Simulation summary

At the r²SCAN level, V_O + 1H defect complex in low-density a-InGaZnO4, ρ = 5.24 g cm⁻³ (charge state 0, H bonded to two Zn atoms (1.71 and 1.73 Å), closest O 2.89 Å away from H) (remark: a learned potential made the glass) shows a Bader charge of the hydrogen atom of -0.46 e.